First-principles data

[LAK on r2SCAN+rVV10 geometries] Nb-doped 2H-MoSe2 (P63/mmc, 12.5% of Mo sites substituted, 2.0×10²¹ cm⁻³), layered bulk, periodic dopants (q = 0), undoped r2SCAN+rVV10 cell, w/o SOC (remark: not checked against measurements): number of mobile holes per impurity atom = 1
[HSE06 on r2SCAN geometries] Cd-substituted GaAs (F-43m, Ga-site dopant fraction 6.25%, dopant concentration 1.4×10²¹ cm⁻³), periodically repeated neutral dopants, lattice constants fixed at the undoped r2SCAN values, no SOC (remark: not checked against measurements): number of mobile holes per impurity atom = 1, calculated bandgap of the undoped material = 1.300 eV
[TASK on r2SCAN+rVV10 geometries] As-doped 2H-MoSe2 (P63/mmc, 6.25% of Se sites substituted, 2.0×10²¹ cm⁻³), layered bulk, periodic dopants (q = 0), undoped r2SCAN+rVV10 cell, w/o SOC (remark: not checked against measurements): number of mobile holes per impurity atom = 1
[r2SCAN on r2SCAN+rVV10 geometries] hexagonal 2H-MoSe2 (P63/mmc) with Se sites 2.08% occupied by As (6.7×10²⁰ dopants/cm³), layered bulk, periodic dopants (q = 0), undoped r2SCAN+rVV10 cell, w/o SOC (remark: not checked against measurements): number of mobile holes per impurity atom = 1
[TASK on r2SCAN geometries] 1.0×10²¹ cm⁻³ Al-doped SiC (polytype 4H, P63mc, Si-site dopant fraction 2.08%), neutral dopants periodically arranged on hexagonal sites (4 C neighbors, symmetry 3m), undoped lattice constants from r2SCAN, SOC omitted (remark: not checked against measurements; another form is close in energy, and other methods may prefer it): number of mobile holes per impurity atom = 1
[DFT-r2SCAN] Mg-doped InP (F-43m, 7.3×10²⁰ cm⁻³, 3.7% of In sites substituted), periodic impurity array (q = 0), undoped r2SCAN+rVV10 latt. params., w/o SOC (remark: not checked against measurements): number of mobile holes per impurity atom = 1
[DFT-r2SCAN] Tl-substituted SiGe (F-43m, Si-site dopant fraction 6.25%, dopant concentration 1.5×10²¹ cm⁻³), chemically ordered alloy, periodic neutral impurities, r2SCAN lattice of the undoped host, spin-orbit coupling neglected (remark: not checked against measurements): number of mobile holes per impurity atom = 1
[HSE06 on r2SCAN geometries] InAs (F-43m) with Zn on 3.12% of the In sites (5.6×10²⁰ cm⁻³), periodic array of neutral dopants, at the undoped r2SCAN+rVV10 lattice, no spin-orbit coupling (remark: not checked against measurements): number of mobile holes per impurity atom = 1, calculated bandgap of the undoped material = 0.385 eV
[LAK on r2SCAN geometries] boron-doped Si3Ge (P-4m2) with [B_Si] = 1.5×10²¹ cm⁻³ (4.17% of that sublattice), ordered alloy, periodic array of neutral dopants, site beside 4 Si, at the undoped r2SCAN lattice, site symmetry -42m, no spin-orbit coupling (remark: not checked against measurements; another form is close in energy, and other methods may prefer it): number of mobile holes per impurity atom = 1
[LAK on r2SCAN geometries] Si3Ge (P-4m2) doped with aluminum to 1.9×10²⁰ cm⁻³ (1.56% of the germanium sites), chemically ordered alloy, periodic neutral impurities, r2SCAN lattice of the undoped host, spin-orbit coupling neglected (remark: not checked against measurements): number of mobile holes per impurity atom = 1
[r2SCAN on r2SCAN+rVV10 geometries] hexagonal 2H-WSe2 (P63/mmc) with Se sites 2.08% occupied by As (6.7×10²⁰ dopants/cm³), layered bulk, periodic dopants (q = 0), undoped r2SCAN+rVV10 cell, w/o SOC (remark: not checked against measurements): number of mobile holes per impurity atom = 1
[TASK on r2SCAN geometries] 3C-SiC (space group F-43m) doped with 1.8×10²¹ cm⁻³ Al occupying 3.7% of the Si sites, periodically repeated neutral dopants, lattice constants fixed at the undoped r2SCAN values, no SOC (remark: not checked against measurements): number of mobile holes per impurity atom = 1
[DFT-r2SCAN] Ga-doped SiGe (F-43m, 2.2×10²⁰ cm⁻³, 0.926% of Si sites substituted), chemically ordered alloy, periodic neutral impurities, r2SCAN lattice of the undoped host, spin-orbit coupling neglected (remark: not checked against measurements): number of mobile holes per impurity atom = 1
[TASK on r2SCAN+rVV10 geometries] hexagonal 2H-MoS2 (P63/mmc) with Mo sites 2% occupied by V (3.7×10²⁰ dopants/cm³), layered bulk, periodic dopants (q = 0), undoped r2SCAN+rVV10 cell, w/o SOC (remark: not checked against measurements): number of mobile holes per impurity atom = 1
[LAK on r2SCAN geometries] Ga-substituted SiGe (F-43m, Si-site dopant fraction 6.25%, dopant concentration 1.5×10²¹ cm⁻³), chemically ordered alloy, periodic neutral impurities, r2SCAN lattice of the undoped host, spin-orbit coupling neglected (remark: not checked against measurements): number of mobile holes per impurity atom = 1
[DFT-r2SCAN] 3C-SiC (space group F-43m) doped with 3.0×10²¹ cm⁻³ Al occupying 6.25% of the Si sites, periodically repeated neutral dopants, lattice constants fixed at the undoped r2SCAN values, no SOC (remark: not checked against measurements): number of mobile holes per impurity atom = 1
[DFT-r2SCAN] heavily gallium-doped 4H-SiC (P6_3mc) with 0.781% silicon-site substitution (3.8×10²⁰ cm⁻³), neutral dopants periodically arranged on hexagonal sites (4 C neighbors, symmetry 3m), undoped lattice constants from r2SCAN, SOC omitted (remark: not checked against measurements; another form is close in energy, and other methods may prefer it; one dopant per cell can't show mixed charge states): number of mobile holes per impurity atom = 1
[LAK on r2SCAN geometries] C-doped GaAs (F-43m, 3.4×10²⁰ cm⁻³, 1.56% of As sites substituted), periodically repeated neutral dopants, lattice constants fixed at the undoped r2SCAN values, no SOC (remark: not checked against measurements): number of mobile holes per impurity atom = 1
[DFT-r2SCAN] InAs (F-43m) with Cd on 1.56% of the In sites (2.8×10²⁰ cm⁻³), periodic array of neutral dopants, at the undoped r2SCAN+rVV10 lattice, no spin-orbit coupling (remark: not checked against measurements): number of mobile holes per impurity atom = 1
[HSE06 on r2SCAN geometries] aluminum-doped silicon (Fd-3m) with a substitutional dopant concentration of 7.7×10²⁰ cm⁻³ (1.56 at.%), periodically repeated neutral dopants, lattice constants fixed at the undoped r2SCAN values, no SOC (remark: not checked against measurements): number of mobile holes per impurity atom = 1, calculated bandgap of the undoped material = 1.142 eV
[LAK on r2SCAN geometries] SiGe (F-43m) with Al on 1.56% of the Si sites (3.7×10²⁰ cm⁻³), ordered alloy, periodic array of neutral dopants, at the undoped r2SCAN lattice, no spin-orbit coupling (remark: not checked against measurements): number of mobile holes per impurity atom = 1